Simulation summary

DFT (r2SCAN) gives Ti2PdNi3Al2 (P3m1) (-1% uniaxial strain along [1-100]) a volume of 14 Å³ per atom. DFT (PBEsol) predicts that Ti3Si4C7 (R3m) has a calculated band gap of 0.8 eV. DFT (PBEsol) predicts that Pb4Zn3Se7 (R3m) (at 1 GPa) has a density of states within about 0.4 eV of the Fermi level of 0.099 states/eV per atom. DFT (r2SCAN) gives monoclinic Ir₂SbAsS₂ (P2₁, #4) a calculated smallest direct gap of 1.837 eV. DFT (LDA) gives tetragonal CrPd₅Cu₂ (I4/mmm, #139) (remark: not the ground state; doubtful: it includes the strain energy of another functional's geometry) a formation energy of 0.0 eV per atom. HSE06+D3(BJ) gives cubic Si₃As₄ (P4̄3m, #215) a calculated smallest direct gap of 1.037 eV. DFT (r2SCAN) gives monoclinic WCo₄Au₄ (Cm, #8) a calculated band gap of 0.0 eV. DFT (PBEsol) predicts that monoclinic RbAlP (C2/m, #12) ([010] axis strained uniaxially by -1.6%) has a hole mass (harmonic mean over directions) of 0.489 m_e, an energy relative to the unstrained cell of 1.437 meV/atom and a uniaxial stress, positive in tension of -1.095 GPa. DFT (PBEsol) predicts that rhombohedral Rb₂MoWCl₁₂ (R3̄m, #166) has a magnetic moment of 0.1 μB per atom. DFT (r2SCAN) gives monoclinic CaMg₅GaSn (C2/c, #15) a density of states within about 0.4 eV of the Fermi level of 0.324 states/eV per atom, a shear modulus (Hill average) of 26.22 GPa, a Young's modulus (Hill average) of 65.11 GPa, a Poisson's ratio (Hill average) of 0.241, a longitudinal speed of sound in a polycrystal of 5.079 km/s and a transverse speed of sound in a polycrystal of 2.965 km/s. hybrid DFT (HSE06) gives MoTiGaC (P-3m1) (on the lattice of MoCrGaC) a density of states within about 0.2 eV of the Fermi level of 0.198 states/eV per atom. DFT (PBEsol) predicts that monoclinic Zr₂FeSi₂ (C2/m, #12) has a formation energy of -0.9 eV per atom.